sp²-bonded a-BN with one extra Rh atom, total charge -1, E<sub>F</sub> halfway between the band edges, sample mean over cells with the metal at each cell's lowest-energy site / r²SCAN (remark: not checked against measurements; the glass is a bond-switching model; the glass settled further in some cells) / solution energy with bulk rhodium as the reference state: 1.38 eV / solution energy relative to a free Rh atom: -4.02 eV